ZrTa2C3 [Immm] | Eliashberg theory (on r²SCAN's linear response, with PBEsol's spin-orbit correction) | superconducting coherence length in the clean limit 99 nm | λ × mean-squared phonon energy from r2SCAN (SOC correction included, if any) 1224 meV² | logarithmic average phonon frequency ω_log in r2SCAN, including any spin-orbit correction 24.4 meV